Computed values

clean (100) face of silicon with p(2×2)-ordered buckled dimers, band of the C-C stretch of CH bonded to two C and Hf (mixed with the rock of CH3 bonded to N; the lower in wavenumber of 2 such; one mode per cell) at the reacting site after the step HfCp(NMe2)3 → Hf(C5H5)(NMe2)2* + NMe2*, cell area 1.2 nm²
functional: PBEsol
remark: the product may have lower forms
harmonic vibrational wavenumber ν̃: 1128 cm-1

bare Ru(0001), band of the in-plane vibration of H bonded to three Ru (the higher in wavenumber of 2 such; 6 modes per cell) at the reacting site after the step SiH2* → SiH* + H* (earlier: SiH4 dissociates at its bond to H, then the fragment gives H to the face), 1.0 nm² cell
functional: r2SCAN+rVV10
remark: such values missed their lab check in r2SCAN+rVV10; one H had left the Si atom beforehand, which the equation doesn't show; the product may have lower forms
intensity-weighted ⟨ν̃_harm⟩: 829 cm-1
harmonic band position after H → D exchange: 587 cm-1

corundum (aluminium oxide), pair made of C substituting for Al and Si substituting for Al, charge +1, C3 symmetry, local vibrational mode: the only one, 2-fold degenerate
functional: HSE06 at r2SCAN's lattice
remark: its lab check passed, but had no case like this
ω_harm: 1156 cm-1

α-cristobalite SiO2(101) with 4.9 single silanols per nm², band of the symmetric Ga-O stretch of OH bonded to Ga (mixed with the Ga-O stretch of O bonded to Ga and Si; one mode per cell) at the reacting site before the step Ga-O-H* + HfCl4 → Ga-O-HfCl3* + HCl (earlier: GaMe3 binds at O-H and loses Me as CH4, then H2O replaces the grafted group's Me with OH, releasing CH4 (twice)), 1.6 nm² cell
functional: PBEsol
remark: such values missed their lab check in r2SCAN+rVV10; another conformer than in r2SCAN+rVV10; less sure, as it couples to atoms that were held
harmonic vibrational wavenumber ν̃: 574 cm-1

monoclinic hafnium dioxide (space group P2₁/c), pair made of La substituting for Hf and Si substituting for Hf, charge -1, C1 symmetry, local vibrational mode: the highest of 3, mainly a stretch of O-Si
functional: PBEsol at r2SCAN's lattice
remark: its lab check passed, but had no case like this; the structure may be metastable in r2SCAN
ω_harm: 920 cm-1

β-Si₃N₄(0001) functionalized with NH₂ at 6.0/nm² and NH at 6.0/nm², band of the bend of NH bonded to two Si (the higher in wavenumber of 2 such; 2 modes per cell) at the reacting site after the step N-H* + N-Hf(NH2)3* → (N)2Hf(NH2)2* + NH3 (earlier: HfCl4 binds at N-H and loses Cl as HCl, then NH3 replaces the grafted group's Cl with NH2, releasing HCl (three times)), cell area 1.5 nm²
functional: PBEsol
remark: such values missed their lab check in r2SCAN+rVV10; the product may have lower forms
intensity-weighted ⟨ν̃_harm⟩: 1138 cm-1

amorphous InGaZnO₄ with 6.9 OH/nm², band of the twist of SiH2 bonded to two O (mixed with the bend of OH bonded to two Zn; one mode per cell) at the reacting site after the step O-H* + O-SiH2(NEt2)* → (O)2SiH2* + HNEt2 (earlier: SiH2(NEt2)2 binds at O-H and loses NEt2 as HNEt2), cell area 1.2 nm²
functional: rev-vdW-DF2
remark: such values missed their lab check in r2SCAN+rVV10; one small patch, and a learned potential made the glass; the product may have lower forms
harmonic vibrational wavenumber ν̃: 713 cm-1

Ge(100)-(2×1), with one SH and one H on each dimer, and every SH on the same side of the row, band of the symmetric Si-C stretch of CH3 bonded to Si (one mode per cell) at the reacting site after the step S-H* + SiMe3(NMe2) → S-SiMe3* + HNMe2, 1.3 nm² cell
functional: PBEsol
remark: the product may have lower forms
harmonic vibrational wavenumber ν̃: 618 cm-1